Calculated properties

Compound	Space group	Case	Functional	Remark	Near-Fermi-level density of states (DOS, window half-width ≈ 0.2 eV) [states/eV per atom]
Au2CuZn4	R-3m	(0001) surface, 13.6 Å film	HSE	-	0.219
BaPt4Si4	I4/m	(100) surface, 16.9 Å film	BLYP	doubtful	0.300